crystal; case; method; remark; ionization potential (IP) [eV]
GeSn2S3Se3; 2D slab; PBEsol; doubtful; 6.18
CdPb3O4; 2D slab, +0.8% biaxial strain in its plane; LDA; doubtful; 4.33
Ge4Te3S; 2D slab, +0.8% biaxial strain in its plane; PBE; -; 4.44
InSe; 2D slab; r²SCAN; -; 6.22
Ga3P3H2; 2D slab; HSE06@PBE; doubtful; 3.99
BiScSeTe2; sheet; HSEsol; doubtful: the k-points may have missed a band edge, or a crossing of bands; 5.75
InGaS2; 2D slab; PBE0@PBE; doubtful; 7.36
AgNbCl6; 2D slab, on the lattice of NaNbCl6; r²SCAN; -; 7.16